HfFePtSi2 (space group I-4m2) | DFT-HSE06 | density of states N(E) averaged over approximately EF ± 0.2 eV 0.269 states/eV per atom
Sr2TaO4 (space group I4/mmm), +3% uniaxial strain along [100] | DFT (LDA) | density of states N(E) averaged over approximately EF ± 0.2 eV 0.355 states/eV per atom
NbIr2Al3 (space group P4/mmm) | DFT (LDA) | density of states N(E) averaged over approximately EF ± 0.2 eV 0.234 states/eV per atom
MoWIr4Ga2 (space group P4/mmm) | LAK | density of states N(E) averaged over approximately EF ± 0.2 eV 0.317 states/eV per atom